DFT results

Ag2 Al4 Ir1 Pt1 (No. 99)
functional: PBEsol
formation energy: -0.48 eV per atom

yttrium scandate (No. 31)
functional: LDA
remark: doubtful: it includes the strain energy of another functional's geometry
formation energy: -3.81 eV per atom

Ca1 Ge1 Hf1 O7 Si1 (No. 1)
functional: LDA
remark: doubtful: it includes the strain energy of another functional's geometry
formation energy: -3.10 eV per atom

Co4 Fe2 Mn1 Pd2 (No. 156)
functional: MS0
remark: doubtful: it includes the strain energy of another functional's geometry
formation energy: -0.01 eV per atom

Re1 S7 Te1 W3 (No. 156)
functional: HSE06+D3(BJ)
remark: doubtful: it includes the strain energy of another functional's geometry
formation energy: -0.71 eV per atom

Cr1 Nb1 Ta2 W6 (No. 38)
functional: r2SCAN+rVV10
formation energy: 0.00 eV per atom

Al2 In2 N1 Sb3 (No. 25)
functional: PET-OMat-S (machine-learned potential)
formation energy: -0.10 eV per atom

N2 Ta1 W1 (No. 164)
functional: WC
formation energy: -0.97 eV per atom